Computed values

formula & space group & case & theory & remark & surface energy [J/m2] & observed \\
\hline
trigonal Ni2In3(0001) surface & P-3m1 & 5.3 Å film & SevenNet-0 (machine-learned potential) & - & 0.67 & - \\
trigonal tellurium(10-11) surface & P3121 & 12.8 Å film & PBEsol & - & 0.28 & - \\
rhombohedral Hf2Zr2N3(11-20) surface & R3m & 6.4 Å film & r2SCAN & doubtful: it includes the strain energy of another functional's geometry & 2.44 & - \\
tetragonal InAlSb2(110) surface & I-42d & 9.0 Å film & PW91 & doubtful: it includes the strain energy of another functional's geometry & 0.44 & - \\
tetragonal ScAlN2(110) surface & P4/mmm & 8.7 Å film & PBE & - & 0.98 & - \\
cubic CoPtAgAl(110) surface & F-43m & 6.4 Å film & EAM (force field) & - & 1.38 & - \\
delta-WN & P-6m2 & (11-20) surface, 7.1 Å film & PBEsol & - & 2.13 & - \\
rutile titanium dioxide(100) surface & - & 9.2 Å film & PBE & - & 0.59 & TiO2 (rutile, P42/mnm): mean surface energy 2.2 J/m² (anhydrous surface) \\
monoclinic IrCoGeSi(100) surface & P21 & 9.4 Å film & PBE & - & 1.16 & - \\
orthorhombic Al3P2As(010) surface & Imm2 & 17.6 Å film & PBE & - & 0.89 & - \\
hexagonal MoTiC2(11-20) surface & P-6m2 & 5.4 Å film & PBE & doubtful: it includes the strain energy of another functional's geometry & 2.11 & - \\
rhombohedral RhPt(10-10) surface & R-3m & 4.7 Å film & PBEsol & - & 2.33 & - \\
A-type lutetia(0001) surface & P-3m1 & 11.4 Å film & PBEsol & - & 0.87 & - \\
cubic AgCuNiSn(110) surface & F-43m & 4.4 Å film & LDA & doubtful: it includes the strain energy of another functional's geometry & 1.42 & - \\
WMoSi4 & Cmmm & (100) surface, 9.1 Å film & r2SCAN & doubtful: it includes the strain energy of another functional's geometry & 2.34 & - \\
rhombohedral GaAl4P3Sb2(11-20) surface & R3m & 8.1 Å film & SevenNet-0+D3(BJ) (machine-learned potential) & - & 0.74 & - \\